Computed values

hexagonal Ni4YSi in P6/mmm | r2SCAN meta-GGA | formation energy from the elements: -0.50 eV/atom
cubic magnesium iodide in Fd-3m | r2SCAN+rVV10 | theoretical density: 4.50 g/cm³ | signed distance to the hull of all other phases (positive above): -653 meV per atom | cohesion energy: 2.80 eV/atom [expt.: MgI2 (P-3m1): cohesive energy = 2.52 eV per atom (heats of formation); MgI2 (hexagonal, P-3m1): density = 4.43 g/cm³]